With r²SCAN (VASP, on a learned potential's structure), we obtain for Si(110)/SiO2 interface model A with P hopping via Si³⁺-O-Si³⁺ (site 29, θ(Si-O-Si) = 150°) a form. energy w.r.t. the atom in c-Si of 3.81 eV.
With HSE06 (VASP, on relaxed structures), we obtain for O hopping along Si⁰-Si²⁺-O at a Si(001)/SiO2 interface, model A (entry 20: Si-Si 2.36 Å, Si-O-Si 139°) a form. energy w.r.t. the atom in c-Si of -0.96 eV.
With r²SCAN (VASP, relaxed, arrangements: 6, cutoff ev: 600, force limit: 0.015, mesh: 3), we obtain for the elementary diffusion step of Pb across the O–Ge–O unit, with Si(IV) replaced by Ge, at the SiO2-on-Si(111) boundary (structural model A, around site 1, 117° and 117° Si–O–Si bridges) a form. energy w.r.t. the atom in c-Si of 0.4 eV.
With r²SCAN (CP2K, relaxed, mesh: 1), we obtain for a single carbon atom migrating along the O–Si⁴⁺–O linkage around site 30 (Si–O–Si angles 161° and 154°) at the model A Si(001)–SiO2 interface subjected to +4.0% strain a form. energy w.r.t. the atom in c-Si of 3.80 eV.
Calculations on antimony migrating across the O–Si(IV)–O unit around site 105 (144° and 167° Si–O–Si bridges) in SiO2 glass with a single oxygen vacancy with HSE06 yield a form. energy w.r.t. the atom in c-Si of 3.44 eV and a ΔE of the hop of -0.630 eV.
Calculations on the H jump along the O-Si⁴⁺-O unit at site 30, with Si-O-Si bond angles of 153° and 157°, in SiO2/Si(001) interface model B at an applied strain of +1.0% with PET-MAD (a learned potential) yield a form. energy w.r.t. the atom in c-Si of 0.14 eV.
With HSE06, we obtain for As hopping along Si²⁺-O-Si⁴⁺ at a rough Si(001)/SiO2 interface (across 15: Si-O-Si 142°) a form. energy w.r.t. the atom in c-Si of 1.67 eV.
Calculations on the elementary diffusion step of Mg across the O–Sn–O unit, with Si(IV) replaced by Sn, at the SiO2-on-Si(110) boundary (structural model A, around site 20, 139° and 135° Si–O–Si bridges) with HSE06 (VASP, on relaxed structures, arrangements: 3) yield a form. energy w.r.t. the atom in c-Si of -5.71 eV.
With HSE06 (CP2K, on relaxed structures, auxiliary basis: admm-tz2p), we obtain for the Si(+2)–Si(+3)–O pathway for silicon migration at the interface of (110)-oriented silicon with SiO2 (structural model B, entry 9: Si–Si = 2.30 Å, Si–O–Si = 127°) a form. energy w.r.t. the atom in c-Si of 4.79 eV.
Calculations on Na migrating along O-Si⁴⁺-O in a-SiO2 (model D, around site 40, Si-O-Si angles 123° and 128°) with HSE06 yield a form. energy w.r.t. the atom in c-Si of -0.95 eV.
Calculations on the O-Al-O migration pathway of K in non-crystalline SiO2 with Al in place of Si⁴⁺ (structural model A, 137° and 138° Si-O-Si angles around site 79) with HSE06 yield a form. energy w.r.t. the atom in c-Si of -11.06 eV.
Calculations on the O–Si(IV)–O hop of tellurium around site 1 (∠Si–O–Si = 109° and 131°) in model C of amorphous SiO2 with HSE06 yield a form. energy w.r.t. the atom in c-Si of 0.42 eV, a ΔE of the hop of 0.230 eV and an Em of 1.90 eV.
With HSE06 (CP2K, on relaxed structures, arrangements: 3, spin orbit: False), we obtain for Ga migration along the Si³⁺–O–Si⁴⁺ bridge at the Si(001)/SiO2 interface (model B, across site 17, ∠Si–O–Si = 145°) a form. energy w.r.t. the atom in c-Si of 2.31 eV.
Calculations on the selenium jump along Si(IV)-N-Si(IV) in -2.1%-strained amorphous SiO2 (model B, across bridge 1, a 114° Si-O-Si bridge with O replaced by N) with HSE06 yield a form. energy w.r.t. the atom in c-Si of -0.73 eV, a ΔE of the hop of -0.140 eV and an Em of 0.62 eV.
Calculations on germanium diffusion via O–Si⁴⁺–O around site 16 in SiO2/Si(110) interface model D (∠Si–O–Si = 129° and 152°) with r²SCAN (VASP, relaxed, cutoff ev: 600, force limit: 0.02, mesh: 3, spin orbit: False) yield a form. energy w.r.t. the atom in c-Si of 3.56 eV.
With HSE06, we obtain for one nitrogen atom moving along the C-O-Si⁴⁺ linkage (one Si⁴⁺ replaced by C) in the amorphous SiO2 network (model A, across 12, 129° Si-O-Si angle) a form. energy w.r.t. the atom in c-Si of 0.67 eV.
With HSE06, we obtain for the O–Si(IV)–O jump of strontium around site 110 (∠Si–O–Si = 150° and 144°) in model A of amorphous SiO2 strained by +2.0% a form. energy w.r.t. the atom in c-Si of -1.34 eV.
Calculations on the Si jump Si²⁺ → O → C with carbon in place of Si³⁺ in Si(110)/SiO2 interface model D (across no. 12, Si-O-Si bond angle of 134°) with HSE06 (CP2K, on relaxed structures, arrangements: 3) yield a form. energy w.r.t. the atom in c-Si of 2.49 eV.
Calculations on P hopping along Si⁰-Sn(for Si²⁺)-O at a Si(001)/SiO2 interface, model A (entry 32: Si-Si 2.36 Å, Si-O-Si 142°) with HSE06 (CP2K, on relaxed structures, mesh: 1, relaxer: hse06) yield a form. energy w.r.t. the atom in c-Si of 0.26 eV.
Calculations on the Si⁰–Ge–CH2 hop of germanium, with Ge in place of Si³⁺ and CH2 in place of oxygen, in model G of the interface between (110) silicon and SiO2 (entry path 7, Si–Si bond length 2.42 Å, Si–O–Si bond angle 128°) subjected to +4.0% strain with PET-MAD (a learned potential) yield a form. energy w.r.t. the atom in c-Si of 1.86 eV and a ΔE of the hop of 0.230 eV.
With r²SCAN (VASP, on a learned potential's structure, mesh: 2), we obtain for the bismuth diffusion jump along Si⁰–Si¹⁺–O in SiO2/Si(001) interface model B (entry 66, d(Si–Si) = 2.44 Å, ∠Si–O–Si = 167°) a form. energy w.r.t. the atom in c-Si of 2.19 eV.
With HSE06 (CP2K, on relaxed structures), we obtain for I hopping along Si⁴⁺-O-Si⁴⁺ in amorphous SiO2, model A (across 3: Si-O-Si 123°) a form. energy w.r.t. the atom in c-Si of -1.36 eV.
Calculations on Ca hopping along O-Si⁴⁺-O in amorphous SiO2, model A (around 119: Si-O-Si 154° and 137°) at +2.0% strain with r²SCAN (CP2K, on a learned potential's structure) yield a form. energy w.r.t. the atom in c-Si of -1.58 eV.
Calculations on S hopping along Si²⁺-O-Si³⁺ at a Si(110)/SiO2 interface, model C (across 30: Si-O-Si 148°) with HSE06 (VASP, on a learned potential's structure, mesh: 2) yield a form. energy w.r.t. the atom in c-Si of 1.62 eV.